When an In atom (neighbours O at 2.02, 2.05, 2.08, 2.32 and 2.33 Å; nearest metal Ga at 3.13 Å; 5.38 Å from the defect) at an O vacancy (charge +1; the missing O was bonded to 1 Ga and 2 Zn; nearest metals Zn at 1.8 Å, Zn at 2.6 Å, Ga at 3.5 Å, Zn at 3.6 Å and Zn at 3.6 Å) in amorphous InGaZnO4 is calculated with LAK on r2SCAN geometries (remark: not checked against measurements; a learned potential made the glass; it may ionize in a larger cell; the isotropic part lacks core polarization; this form is never the stable one in HSE06), the A_iso(¹¹⁵In) is 34.0 MHz, the weakest principal hyperfine coupling to the indium-115 nucleus is 33.4 MHz, the ¹¹⁵In HFCC (intermediate-magnitude principal component) is 33.5 MHz and the largest-magnitude principal value of the ¹¹⁵In hyperfine tensor is 35.1 MHz.